Calculated properties

## Cu2HgGeSe2S2 (C2)
DFT (r2SCAN) results
volume: 21.5 Å³ per atom

## Rb4Hf5O12 (R-3)
r²SCAN+rVV10 results
volume: 16.0 Å³ per atom

## BaTa2O6 (Fm-3m)
DFT (r2SCAN) results
volume: 14.1 Å³ per atom

## BaIn2Te4 (I422)
DFT (r2SCAN) results
volume: 38.6 Å³ per atom

## Ba4Mn3Th(PO4)8 (C2/m)
r²SCAN+U results
volume: 14.0 Å³ per atom

## Y2AcS4 (Cmcm)
DFT-PBEsol results
volume: 23.8 Å³ per atom

## VZn2Ga (P4/mmm)
DFT (r2SCAN) results
volume: 13.9 Å³ per atom

## Sc3Hf2N5 (I4/mmm)
DFT (r2SCAN) results
volume: 11.4 Å³ per atom

## Zr2Nb2C3As (P63/mmc)
DFT (r2SCAN) results
volume: 13.7 Å³ per atom

## Tl2Ga2Se3S (C2/c)
DFT (r2SCAN) results
volume: 27.7 Å³ per atom

## rhombohedral Cr2S3
DFT (r2SCAN) results
volume: 17.2 Å³ per atom

## Ti2BN (Cm)
DFT (r2SCAN) results
volume: 10.2 Å³ per atom